compound; space group; case; theory; remark; result
ordered Hf₂.₅Zr₀.₅N₂O₃; No. 8; F_{O} (site 2 of 6), 8.33% F doping; DFT-r2SCAN; doubtful; "net spin moment of the cell 0.166 μB; largest spin moment on one atom 0.031 μB"
ordered Cd₀.₈₇₅Zn₀.₁₂₅Se₀.₁₂₅Te₀.₈₇₅; No. 8; Sb_{Te} (site 3 of 7), sublattice concentration 1/21; r2SCAN+D3(BJ); doubtful: it includes the strain energy of another functional's geometry; substitution energy 1.77 eV
LiSrBi(100) slab; No. 129; 9.6 Å slab; PBEsol+D3; doubtful: it includes the strain energy of another functional's geometry; surface energy 0.89 J/m2
Mg₂RhAl₃; No. 194; -; DFT-PBEsol; -; volume 16.6 Å³/atom
CuSn2; -; (001) film, about 12 Å thick, with Al for the outermost Sn; DFT-HSE06; doubtful; density of states within about 0.2 eV of the Fermi level 0.417 states/eV per atom
PtCuZn3Sn2; P63/mmc; -; HISS; -; density of states within about 0.4 eV of the Fermi level 0.202 states/eV per atom
Sr₅IrSnN₂; No. 123; neutral V_{N}, 36-atom supercell; DFT-PBEsol; not the ground state; "density of states within about 0.4 eV of the Fermi level 0.660 states/eV per atom; spin polarisation near the Fermi level -1.12 %; net spin moment of the cell 4.518 μB; largest spin moment on one atom 0.619 μB"
V₂MoO₆(001) slab; No. 136; 12.3 Å slab; HSEsol; -; magnetic moment 0.44 μB/atom
Hf2Zr2S3Se5; P1; neutral S vacancy (site 3 of 3), 24-atom cell; rVV10; doubtful: the moment doesn't fit the electron count, so bands are partly filled on this k-mesh; "net spin moment of the cell 1.3 μB; largest spin moment on one atom 0.220 μB"
In₃Ga₄PAs₆; No. 160; neutral V_{As} (site 6 of 6), pure-element reservoirs, 42-atom supercell; DFT (LDA); doubtful: it includes the strain energy of another functional's geometry; formation energy 2.34 eV
1T-PtSe₂; No. 164; -; HSE06+D3(BJ); -; density of states within about 0.4 eV of the Fermi level 0.154 states/eV per atom
ordered Zn₀.₅Cd₀.₂₅Hg₀.₂₅Te₀.₇₅Se₀.₂₅; No. 8; -; PBEsol+D3; doubtful: it includes the strain energy of another functional's geometry; energy of mixing from Zn2CdHgSe4 and Zn2CdHgTe4 in the I-42m structure 8.169 meV/atom
NiRhF₆; No. 148; Pt_{Ni}, sublattice concentration 1/4; DFT-r2SCAN; -; "lattice constant a 4.888 Å; lattice constant c 13.58 Å; mean distance from the doped site to its 6 nearest neighbours 1.977 Å; change in volume per atom -0.394 %"
AgAlO2; Pna21; (100) surface, 13.4 Å film; DFT-r2SCAN; -; surface energy 1.29 J/m2
NaRuBi₂O₆; No. 14; -; DFT-r2SCAN; not the ground state; formation energy -1.36 eV/atom
SrNi₂In₂(001) slab; No. 12; 9.6 Å slab; r2SCAN-L; -; calculated band gap 0.00 eV
MoP₂; No. 36; In_{Mo}, sublattice concentration 1/12; DFT-r2SCAN; -; "lattice constant a 3.205 Å; lattice constant b 11.27 Å; lattice constant c 5.027 Å; mean distance from the doped site to its 7 nearest neighbours 2.676 Å; change in volume per atom 2.495 %"
In₂GaAs₂Sb; No. 25; Sn_{Ga} (next to 4 As), sublattice concentration 1/4; DFT-PBEsol; -; substitution energy 0.69 eV
SrZn3Ga; I4mm; neutral O interstitial, 25-atom cell, from the pure elements; DFT-PBEsol; -; formation energy -2.90 eV
K₂BaCuN₆O₁₂; No. 69; neutral V_{N} (site 2 of 3), 44-atom supercell; DFT-r2SCAN; -; "mean outward shift of the defect site's first shell of neighbours -0.532 Å; largest shift of a host atom 1.207 Å"
CuAsO₄; No. 82; neutral Cu_{As}, pure-element reservoirs, 24-atom supercell; SCAN+rVV10; doubtful: it includes the strain energy of another functional's geometry; formation energy 5.63 eV
SrMg₂Ir₂(100) slab; No. 139; 10.9 Å slab; N12; -; calculated band gap 0.00 eV
CdCo₂F₆(101̄0) slab; No. 162; 17.9 Å slab; DFT-PBEsol; doubtful: the cells may be in different spin or electronic states, so their differences needn't come from the stated change; electron affinity 4.66 eV
CaCu2Al; P63/mmc; -; N12; doubtful: it includes the strain energy of another functional's geometry; formation energy -0.16 eV/atom
ordered In₀.₆₂₅Al₀.₃₇₅Sb; No. 8; neutral V_{Sb} (site 6 of 8), pure-element reservoirs, 48-atom supercell; DFT (LDA); doubtful: it includes the strain energy of another functional's geometry; formation energy 2.50 eV
Pt₅Sn(100) slab; No. 12; 12.5 Å slab; DFT-r2SCAN; -; "mean distance to the nearest neighbour 2.707 Å; distance between the film's outermost nuclei 10.86 Å; shortest distance between two atoms 2.676 Å"
Au₅Sb₃; No. 25; -; DFT-HSE06; doubtful; density of states within about 0.4 eV of the Fermi level 0.288 states/eV per atom
MgGa₁₂; No. 204; neutral Bᵢ, 52-atom supercell; vdW-DF3-opt2; -; density of states within about 0.4 eV of the Fermi level 0.398 states/eV per atom
ScIn₂N₃; No. 164; -; DFT (LDA); -; electron effective mass 0.16 m_e
TiPtTe₄; No. 164; -; rev-vdW-DF2; -; density of states within about 0.4 eV of the Fermi level 0.541 states/eV per atom
gamma-BeCu(110) slab; -; 15.1 Å slab; DFT-r2SCAN; -; surface energy 2.02 J/m2
Sr12Si3GeO4; Pm; -; DFT-PBEsol; -; energy of mixing from Sr3SiO and Sr3GeO in the Pnma structure 0.008 meV/atom